DFT results

WC predicts that the (100) surface of FeCo₅Ni₂ [I4/mmm, #139] (film 8.7 angstroms in thickness) has a work function φ of 4.32 eV.
mBEEF gives the (111) surface of UGe3 [Pm-3m] (4.8 Å film) a work function φ of 4.06 eV.
LDA predicts that the (110) surface of MgY₂Ag [P4/mmm, #123] (film 13.0 angstroms in thickness) has a work function φ of 3.63 eV.
PBEsol predicts that a Bi atom occupying a Se lattice site (site 1 of 3) in a sheet of Hf₂PtS₃Se₃ (1 in every 9 substituted) (remark: doubtful) has a work function φ of 4.82 eV.
r2SCAN predicts that a film with its surfaces parallel to the (110) planes of Hf₃Nb₂C₃N₂ (~9 Å thick, indexed on the ordered crystal's axes, outermost C replaced by Si) has a work function φ of 4.49 eV.
LDA gives the (100) surface of ordered W₀.₅Mo₀.₅ [P4/nmm, #129] (film 6.7 angstroms in thickness) a work function φ of 5.27 eV.
r2SCAN gives the (110) surface of Rh₄Cu [I4/m, #87] (film 4.2 angstroms in thickness) a work function φ of 4.68 eV.
PBEsol predicts that a film with its surfaces parallel to the (110) planes of MnPd₄Cu₄ (thickness ≈ 11 Å, indices referred to the ordered cell) has a work function φ of 4.96 eV.
HSE06 gives the (001) surface of WRh₃ [Pmmn, #59] (film 9.5 angstroms in thickness) a work function φ of 4.99 eV.
PBEsol predicts that the (100) surface of AuSnSb₂ [Cmmm, #65] (film 8.8 angstroms in thickness) has a work function φ of 4.62 eV.
HSE06 gives the (112̄0) surface of ZrNb₃N₄ [P6̄m2, #187] (film 6.0 angstroms in thickness) a work function φ of 3.83 eV.
rev-vdW-DF2 predicts that the (001) surface of Au₅Ag₆Cu [Immm, #71] (film 18.1 angstroms in thickness) has a work function φ of 4.99 eV.
HSEsol predicts that the (110) surface of Nb5Te4 [I4/m] (21.8 Å film) has a work function φ of 3.98 eV.
HISS predicts that the (101̄0) surface of CuS₂ (copper disulphide) [R3̄m, #166] (film 8.4 angstroms in thickness) (remark: doubtful: the cells may differ in a second way, such as a distortion that only some of them made, so their differences needn't come from the stated change) has a work function φ of 6.01 eV.
r2SCAN gives the (100) surface of Nb₄VGa₃ [I4/mcm, #140] (film 10.1 angstroms in thickness) a work function φ of 4.15 eV.
HSE06 predicts that a film with its surfaces parallel to the (110) planes of PtHg (≈8 Å thick, Hg → Ag substitution at the outermost Hg sites) has a work function φ of 4.96 eV.